DFT results

Fe3CrTa4 (I4/mmm), I4/mmm ordering, 50% unlike pairs
functional: MACE-MPA-0 (machine-learned potential)
transverse wave speed c_T in a polycrystalline solid: 2.550 km s⁻¹
Debye temperature from elastic wave velocities: 349.8 K

Ga2NiCo2AuFe2 (P-4m2)
functional: r²SCAN
remark: doubtful: it relaxed to a cell whose proportions differ from the given one's by over 8%
transverse wave speed c_T in a polycrystalline solid: 2.423 km s⁻¹
Debye temperature from elastic wave velocities: 347.0 K

BiCa4Te2Br (P2)
functional: PET-OMat-S+D3(BJ) (machine-learned potential)
transverse wave speed c_T in a polycrystalline solid: 2.219 km s⁻¹
Debye temperature from elastic wave velocities: 233.1 K

LaCdSrBaTe4 (Imma), Imma ordering, 100% unlike pairs
functional: PBEsol
transverse wave speed c_T in a polycrystalline solid: 1.680 km s⁻¹
Debye temperature from elastic wave velocities: 172.6 K

Al4In2As5P (P3m1)
functional: PBEsol
transverse wave speed c_T in a polycrystalline solid: 2.827 km s⁻¹
Debye temperature from elastic wave velocities: 324.8 K

dihafnium silicide (Hf2Si) (P-62m)
functional: BEEF-vdW
transverse wave speed c_T in a polycrystalline solid: 2.789 km s⁻¹
Debye temperature from elastic wave velocities: 345.4 K

MnMg6As2 (P-62c)
functional: MACE-MPA-0 (machine-learned potential)
remark: not the ground state
transverse wave speed c_T in a polycrystalline solid: 2.333 km s⁻¹
Debye temperature from elastic wave velocities: 286.6 K

CuFeTa2 (P4/mmm), keeping the Hf2FeCu lattice
functional: r²SCAN
transverse wave speed c_T in a polycrystalline solid: 1.664 km s⁻¹
Debye temperature from elastic wave velocities: 222.2 K

CdCu2SiSe4 (I-42m)
functional: PBEsol
transverse wave speed c_T in a polycrystalline solid: 2.142 km s⁻¹
Debye temperature from elastic wave velocities: 255.4 K

Bi3La4Te (P2/c)
functional: PET-OMAD-S (machine-learned potential)
remark: doubtful: it relaxed to a cell whose proportions differ from the given one's by over 8%
transverse wave speed c_T in a polycrystalline solid: 1.643 km s⁻¹
Debye temperature from elastic wave velocities: 167.2 K

Cu3AsS3Se (Ama2)
functional: PET-OMat-S (machine-learned potential)
transverse wave speed c_T in a polycrystalline solid: 2.425 km s⁻¹
Debye temperature from elastic wave velocities: 300.9 K

PdKCsSe2 (Imm2)
functional: PBEsol
transverse wave speed c_T in a polycrystalline solid: 1.542 km s⁻¹
Debye temperature from elastic wave velocities: 167.0 K